Computed values

| Formula | System | Theory | Remark | Log10 of the forward rate constant in s⁻¹ (200 °C) | Log10 of the forward rate constant in s⁻¹ (300 °C) | Log10 of the forward rate constant in s⁻¹ (400 °C) |
|---|---|---|---|---|---|---|
| CH3CH2I* → CH3CHI* + H* on Ru(0001) precovered with 9.8 CO/nm² | slab area 1.02 × 10⁻¹⁴ cm² per cell | harmonic transition-state theory on optB88-vdW//rev-vdW-DF2 | the same calculation in rev-vdW-DF2 missed its lab check on clean surfaces' barriers; further bonds break past the saddle | -0.6 | 1.6 | 3.1 |